{"compound": "Ca4LaSbAs2", "space_group": "I4/mcm", "method": "DFT (PBE)", "mass density [g/cm³]": 4.05, "cohesive energy [eV/atom]": 3.61, "N(EF) [per eV per atom]": 0.55}
{"compound": "Cs2Os2O9", "space_group": "Cm", "method": "DFT (r2SCAN)", "mass density [g/cm³]": 4.14, "cohesive energy [eV/atom]": 4.63}
{"compound": "ScPO4 (scandium phosphate)", "space_group": "P6422", "experiment": "ScPO4 (tetragonal, I41/amd): density = 3.7 g/cm³", "method": "DFT (r2SCAN)", "mass density [g/cm³]": 3.09, "cohesive energy [eV/atom]": 6.19}
{"compound": "ScMn6GaSn5", "space_group": "P-6m2", "method": "DFT (r2SCAN)", "mass density [g/cm³]": 7.28, "decomposition energy ΔEd (compound minus competing phases) [meV atom⁻¹]": 8, "cohesive energy [eV/atom]": 3.45, "N(EF) [per eV per atom]": 0.61}
{"compound": "Ti7B10C2", "space_group": "R-3m", "method": "DFT (r2SCAN)", "mass density [g/cm³]": 4.61, "cohesive energy [eV/atom]": 6.87, "N(EF) [per eV per atom]": 0.142}
{"compound": "SrAsCl", "space_group": "Pnma", "method": "DFT (PBE)", "mass density [g/cm³]": 4.01, "decomposition energy ΔEd (compound minus competing phases) [meV atom⁻¹]": 62, "cohesive energy [eV/atom]": 3.60}
{"compound": "Mg3WN4", "space_group": "I-42m", "method": "DFT (r2SCAN)", "mass density [g/cm³]": 5.03, "decomposition energy ΔEd (compound minus competing phases) [meV atom⁻¹]": 39, "cohesive energy [eV/atom]": 5.07}
{"compound": "Na2CaHfF8", "space_group": "I-4", "method": "DFT (r2SCAN)", "mass density [g/cm³]": 4.45, "decomposition energy ΔEd (compound minus competing phases) [meV atom⁻¹]": 24, "cohesive energy [eV/atom]": 5.26}
{"compound": "LuCoBe", "space_group": "Pnma", "method": "DFT (r2SCAN)", "mass density [g/cm³]": 9.35, "decomposition energy ΔEd (compound minus competing phases) [meV atom⁻¹]": 91, "cohesive energy [eV/atom]": 4.40, "N(EF) [per eV per atom]": 0.74}
{"compound": "InAlI4", "space_group": "I41/a", "method": "optB86b-vdW", "mass density [g/cm³]": 4.45, "decomposition energy ΔEd (compound minus competing phases) [meV atom⁻¹]": 34}
{"compound": "Al3RhO6", "space_group": "P-1", "system": "spin polarisation off", "method": "r²SCAN+rVV10", "mass density [g/cm³]": 5.16, "cohesive energy [eV/atom]": 6.13}
{"compound": "K3FeCl5", "space_group": "C2/c", "method": "r²SCAN+U+rVV10", "mass density [g/cm³]": 2.57, "decomposition energy ΔEd (compound minus competing phases) [meV atom⁻¹]": 64}